DFT results

DFT-PBEsol predicts that NiSi (MnP-type), (101) twin boundary, Ti on Ni site (one impurity atom per 1.01 nm²) (remark: not checked against measurements; the solute relaxes over 1 Å off that site) has a segregation energy from a substitutional site in bulk NiSi (negative if bound) (most stable site) of -1.26 eV.